Simulation summary

| compound | symmetry | system | method | remark | result |
|---|---|---|---|---|---|
| ZnAlPSe | R3m | Vac_{P} | r2SCAN with HSE06 band edges | further charges may be stable | transition level above valence band (-1/-2) 2.06 eV; transition level below conduction band (-1/-2) 0.85 eV; transition level above valence band (-2/-3) 2.76 eV; transition level below conduction band (-2/-3) 0.15 eV |
| V0.5Mn0.5O2 | P42/mnm | random alloy | r2SCAN+U | - | mixing energy -9.5 meV/atom; interaction parameter -0.115 eV per shared site; density 4.93 g/cm³; volume above Vegard's law 0.0 % |
| CdS | P63mc | S_{i} | HSE06 hybrid DFT | - | transition level above valence band (+2/+1) 0.38 eV; transition level below conduction band (+2/+1) 1.81 eV; transition level above valence band (+1/0) 0.53 eV; transition level below conduction band (+1/0) 1.66 eV |
| RhPSe | P213 | self-trapped hole | r2SCAN meta-GGA | no self-trapped carrier was found | trapping energy 0.00 eV |
| Si | - | C_{Si}–F_{i} center | r2SCAN meta-GGA | - | metastable transition level above valence band (+1/0) 0.69 eV; metastable transition level above valence band (0/-1) 0.51 eV |
| In3SbTe2 | Immm | - | r2SCAN+rVV10 | - | states at Fermi level with spin-orbit coupling 0.27 per eV per atom |
| anti-K2NiF4-type Sr4P2O | - | (001) surface, outermost layer Sr, subsurface P, from the bulk band edges | HSE06 hybrid DFT | - | electron affinity 1.74 eV |
| BaSrAg2Te2F2 | P4mm | Ni on Ag's site | HSE06 hybrid DFT | - | transition level above valence band (+1/0) 0.41 eV; transition level below conduction band (+1/0) 1.88 eV; transition level above valence band (0/-1) 2.21 eV; transition level below conduction band (0/-1) 0.07 eV |
| UAu2In | Fm-3m | (110) surface, outermost layer UAu2In, subsurface UAu2In | r2SCAN meta-GGA | - | work function 3.70 eV |
| CaP4O11 | Cmce | Ca_{i} | r2SCAN with HSE06 band edges | further charges may be stable | zero phonon line (hole capture at charge 0) 3.88 eV; relaxation energy (hole capture at charge 0) 1.91 eV; mean phonon energy (hole capture at charge 0) 62 meV; lower bound on the Huang Rhys factor (hole capture at charge 0) 31.0; classical barrier to nonradiative capture (hole capture at charge 0) 0.50 eV; emission peak if radiative (hole capture at charge 0) 1.96 eV |
| Ca2MgMoO6 | P21/c | (001) surface, ending in Ca2O2 over 2 O, from the bulk band edges | r2SCAN meta-GGA | - | ionization energy 5.35 eV |
| SmCo2In | Pmma | (001) surface, outermost layer In, subsurface Sm | r2SCAN meta-GGA | - | surface energy 0.81 J/m2 |